Calculated properties

crystal & symmetry & theory & remark & result \\
\hline
SrCu$_{2}$In$_{5}$ intermetallic & Immm & r2SCAN & - & Sr 4d partial density of states at the Fermi level per eV per Sr atom 0.27; Cu 3d partial density of states at the Fermi level per eV per Cu atom 0.073; In 5s partial density of states at the Fermi level per eV per In atom 0.077; In 5p partial density of states at the Fermi level per eV per In atom 0.25 \\
Na2Sn2Ge2O7 & P-3 & r2SCAN & - & in-plane (ab) hole effective mass 0.98 m₀; c-axis hole mass m$_{h}$,c 0.99 m₀ \\
Ge2 Ru3 Sc3 Si1 & P-62m & r2SCAN & - & elastic stiffness C11 302 GPa; elastic stiffness C12 108 GPa; elastic stiffness C13 107 GPa; elastic stiffness C33 226 GPa; elastic stiffness C44 119 GPa \\
Cl2 Dy1 Ge1 Y1 & P3m1 & r²SCAN+rVV10 & 4f levels left out & hull distance 0.0 meV per atom; density 5.03 g/cm3 \\